DFT results

Q: What does r²SCAN give for La2CuZn16 in R3m?
A: The reflectance (450 nm) is 68 %, the reflectance (550 nm) is 66 %, the reflectance (633 nm) is 63 % and the reflectance (650 nm) is 63 %.